First-principles data

Task: estimate the r2SCAN meta-GGA result for PtAg4 [#87].
Answer: magnetic moment 0.00 μB/atom

Q: What does r2SCAN0, of the electrons alone, at long wavelengths give for Rb2HfO3 [Cmcm]?
A: The birefringence is 0.064 and the refractive index is 1.673.

Q: What does r2SCAN meta-GGA give for Li2Pd2Be7B [#160]?
A: The volume is 9.1 Å³/atom.

Q: What does r2SCAN meta-GGA give for Cs5Ta2Nb3O10F10 [I4/m]?
A: The magnetic moment is 0.00 μB/atom.

Task: estimate the r2SCAN meta-GGA result for the DyPtAl (101) surface [#62].
Answer: work function 3.12 eV

Task: estimate the r2SCAN+rVV10, from the optical spectrum result for K2AgAu2 [#44].
Answer: plasma energy of the free electrons 4.13 eV

Q: What does HSE06 hybrid DFT give for Hf2(BO4)(PO4) [I-4m2]?
A: The calculated least direct gap is 6.29 eV and the calculated band gap with spin-orbit coupling is 5.80 eV.

Q: What does r2SCAN+rVV10, from the Fermi surface give for ScTe3 [Cmcm]?
A: The mean plasma frequency is 6.10 eV.